AM05 run on monoclinic Hf2 O8 Sn1 Ti1 (P2) (remark: doubtful: it includes the strain energy of another functional's geometry) finished: mixing enthalpy with respect to P2/c HfTiO4 and P2/c HfSnO4 = 10.18 meV per atom